Computed values

1. Cu$_2$InBSe$_4$ [Ama2]: HSE06 theoretical band gap 0.38 eV